First-principles data

bare Cu(100) surface, surface Cu atom (bonded to 8 Cu, and to Cl of the adsorbate; 0.1 Å above the adsorbate-free surface's top heavy atom) beside intact adsorbed MoO2Cl2, surface coverage 0.99 nm⁻² by r2SCAN ΔSCF on r2SCAN+rVV10 geometries (remark: its lab check passed, but had no case like this; at best metastable, as a reacted form is lower) => Cu 2p3/2 core-level binding energy relative to EF (calibrated against one experimental peak) 932.49 eV, Cu 2p3/2 binding energy shift relative to the substrate peak -0.31 eV, Cu 2p3/2 initial-state shift vs. the substrate line -0.50 eV, final-state (screening) contribution to the Cu 2p3/2 binding energy shift from the substrate line 0.19 eV